Y2NiIn8 (space group P4/mmm, tetragonal) | r²SCAN | E_form -0.4 eV/atom
NaIn2Ga (space group P4/mmm, tetragonal), wavelength: 633, thickness: 10 | PBEsol | lowest principal plasma energy 8.73 eV | ωp,mid/ωp,max (principal values) 0.98 | 633 nm reflectivity 87 % | plasmonic figure of merit −ε′/ε″ at 633 nm 2.33 | L* 95 | a* 0.00
Cu2AlBSe4 (space group I-4, tetragonal) | r²SCAN | V/N 19 Å³/atom
Sr3As4O12 (space group Im-3m) | r²SCAN | net spin moment 0.0 μB per atom